First-principles data

amorphous SiO2 with 4.1 OH/nm², H2 adsorbed on a full inhibitor layer of (dimethylamino)dimethyl(octyl)silane (bound by SiMe2(nOct)(NMe2) + H* → SiC10H23* + C2H7N; 2.8 per nm²), supercell area 1.45 nm², p_gas = 10 Pa | transition-state theory on optB88-vdW//r²SCAN+rVV10 (remark: r2SCAN+rVV10 missed its lab check on layers' densities and losses; one patch of a glass that a learned potential made; the reference surface relaxed to a lower form; the slab has a lower form) | log₁₀ of the equilibrium fractional surface coverage of the undissociated molecule at 250 °C, reactions excluded -8.6
bare W(110) slab, reaction Ru(tmm)(CO)3 → C7H5O3Ru* + H* (by C-H scission; Ru(tmm)(CO)3 = tricarbonyl(trimethylenemethane)ruthenium) at a full inhibitor layer of aniline (bound by aniline → C6H6N* + ½ H2; 2.7 per nm²), less one molecule per cell,, 1.48 nm² surface unit cell | optB88-vdW//r²SCAN+rVV10 (remark: not checked against measurements) | TS energy relative to separated reactants -1.98 eV | barrier height measured from the adsorbed state 0.52 eV | shift of the transition-state energy by the inhibitor, inhibited less uninhibited surface, each at its best site 2.60 eV | reaction energy with the products still adsorbed, referenced to the separated reactants -2.79 eV
bare Ru(0001) slab, tricarbonyl(trimethylenemethane)ruthenium adsorbed on a full inhibitor layer of phenol (bound by phenol → C6H5O* + ½ H2; 2.5 per nm²), supercell area 1.57 nm², p_gas = 10 Pa | transition-state theory on optB88-vdW//r²SCAN+rVV10 (remark: not checked against measurements; with estimated vibrations) | log₁₀ of the equilibrium fractional surface coverage of the undissociated molecule at 250 °C, reactions excluded -7.7
AlN(0001) slab in which three of every four top aluminum atoms carry NH2 and the fourth carries NH3, reaction N-H* + Si(nPr)(OMe)3 → N-Si(nPr)(OMe)2* + MeOH (Si(nPr)(OMe)3 = trimethoxy(propyl)silane), supercell area 1.00 nm², p_gas = 10 Pa | transition-state theory on optB88-vdW//r²SCAN+rVV10 (remark: r2SCAN+rVV10 missed its lab check on sticking probabilities; a higher saddle may lie on the way; an unconfirmed saddle; from a constrained structure, not a true saddle; the polar slab has an unscreened field) | log10 of the net rate per site in s⁻¹ at 150 °C, ignoring competing reactions -18.6 | log10 of the net rate per site in s⁻¹ at 250 °C, ignoring competing reactions -16.1 | log10 of the net rate per site in s⁻¹ at 350 °C, ignoring competing reactions -14.3 | log10 of the net rate per site in s⁻¹ at 450 °C, ignoring competing reactions -13.1
bare Cu(110) slab, reaction [C5H14NSi]* + HfCl4 → Cl* + [C5H14NSi]HfCl3* at a full inhibitor layer of (dimethylamino)trimethylsilane (bound by SiMe3(NMe2) → SiC5H14N* + ½ H2; 1.9 per nm²), supercell area 1.08 nm², p_gas = 10 Pa | transition-state theory on optB88-vdW//r²SCAN+rVV10 (remark: not checked against measurements; from a constrained structure, not a true saddle; the top may be a constrained point on the way into the layer; with estimated vibrations) | Arrhenius parameter Ea for the rate constant from the adsorbed state at 250 °C 0.42 eV | log10(k/s⁻¹) from the adsorbed state at 250 °C 9.1 | log10 kr (reverse reaction, kr in s⁻¹) at 250 °C 7.5 | log10 of the forward turnover frequency in s⁻¹ at 250 °C, neglecting the reverse reaction 4.0
aminated monoclinic HfO2(001) surface with 3.8 NH2 and 3.8 OH groups per nm² (all in bridging sites), MoO2Cl2 adsorbed on a full inhibitor layer of aniline (bound by aniline + NH2* → C6H6N* + NH3; 3.8 per nm²), less one molecule per cell,, 1.06 nm² surface unit cell | HSE06-D3(BJ)//r²SCAN+rVV10 (remark: not checked against measurements; the slab has a lower form) | adsorption energy for molecular (undissociated) adsorption, negative if favourable -1.66 eV
clean (100) surface of TiN, MoO2Cl2 adsorbed on a full inhibitor layer of iodoethane (bound by EtI → C2H5* + I*; 1.7 per nm²), 1.78 nm² surface unit cell | rev-vdW-DF2//r²SCAN+rVV10 (remark: not checked against measurements) | adsorption energy for molecular (undissociated) adsorption, negative if favourable -3.13 eV
Si(100)(2×1) saturated with one NH2/H pair per dimer (all NH2 on one side of the row), reaction [C4H9S]* + HfCl4 → Cl* + [C4H9S]HfCl3 at a full inhibitor layer of butanethiol (bound by BuSH + NH2* → C4H9S* + NH3; 3.4 per nm²), less one molecule per cell,, supercell area 1.18 nm², p_gas = 10 Pa | transition-state theory on rev-vdW-DF2//r²SCAN+rVV10 (remark: not checked against measurements; an unconfirmed saddle; the separated products may be too high; with estimated vibrations) | log10 of the net rate per site in s⁻¹ at 150 °C, ignoring competing reactions -2.6 | log10 of the net rate per site in s⁻¹ at 250 °C, ignoring competing reactions -1.3 | log10 of the net rate per site in s⁻¹ at 350 °C, ignoring competing reactions -1.2
a-MoO3:OH (4.1 nm⁻², Mo native-oxide model) after MoF6 chemisorption, O-H* + MoF6 → O-MoF5* + HF, H2 adsorbed, supercell area 1.46 nm², p_gas = 10 Pa | transition-state theory on HSE06-D3(BJ)//r²SCAN+rVV10 (remark: not checked against measurements; one patch of a glass that a learned potential made; the precursor's own reaction is doubtful) | log₁₀ of the equilibrium fractional surface coverage of the undissociated molecule at 250 °C, reactions excluded -7.3
W native oxide, modeled as a-WO3 with 4.1 OH/nm², reaction O-H* + Mo(MeCp)(CO)2(NO) → O-Mo(CO)2(NO)* + MeCpH (Mo(MeCp)(CO)2(NO) = dicarbonyl(methylcyclopentadienyl)(nitrosyl)molybdenum), 1.46 nm² surface unit cell | r²SCAN+rVV10 (remark: not checked against measurements; one patch of a glass that a learned potential made) | reaction energy with the products still adsorbed, referenced to the separated reactants -0.63 eV | reaction energy to the fully separated products, referenced to the separated reactants 0.04 eV | desorption energy E_des of the gas-phase product 0.67 eV
bare Mo(110) slab, MoF6 adsorbed on a full inhibitor layer of bis(dimethylamino)dimethylsilane (bound by SiMe2(NMe2)2 → SiC6H17N2* + ½ H2; 2.0 per nm²), less one molecule per cell,, 1.54 nm² surface unit cell | transition-state theory on rev-vdW-DF2//r²SCAN+rVV10 (remark: not checked against measurements; with estimated vibrations) | Arrhenius activation energy for molecular desorption (400 °C) 4.17 eV | log10 of the rate constant for non-dissociative desorption in s⁻¹ at 250 °C -23.9 | log10 of the rate constant for non-dissociative desorption in s⁻¹ at 400 °C -15.0 | log10 of the rate constant for non-dissociative desorption in s⁻¹ at 550 °C -9.3
hydroxyl-covered wurtzite ZnO(0001) (bridging OH coverage 5.6 nm⁻²), HfCl4 adsorbed on a full inhibitor layer of butanethiol (bound by BuSH + OH* → C4H9S* + H2O; 5.5 per nm²), less one molecule per cell,, supercell area 1.44 nm², p_gas = 10 Pa | transition-state theory on HSE06-D3(BJ)//r²SCAN+rVV10 (remark: not checked against measurements; the polar slab has an unscreened field; with estimated vibrations) | log₁₀ of the equilibrium fractional surface coverage of the undissociated molecule at 250 °C, reactions excluded -4.6
β-Si3N4(0001) functionalized with Si-H (6.0 nm⁻²) and NH (6.0 nm⁻²), tetrakis(dimethylamido)hafnium adsorbed, 1.50 nm² surface unit cell | transition-state theory on HSE06-D3(BJ)//r²SCAN+rVV10 (remark: not checked against measurements) | log10 of the rate constant for non-dissociative desorption in s⁻¹ at 150 °C 10.3 | log10 of the rate constant for non-dissociative desorption in s⁻¹ at 250 °C 12.4
hydroxylated monoclinic ZrO2(-111), with 4.5 bridging OH per nm², carrying the product of O-H* + RuCpEt(CO)2 → O-RuEt(CO)2* + CpH, H2 adsorbed, 1.33 nm² surface unit cell | r²SCAN+rVV10 (remark: not checked against measurements; the reference surface relaxed to a lower form) | adsorption energy for molecular (undissociated) adsorption, negative if favourable -0.08 eV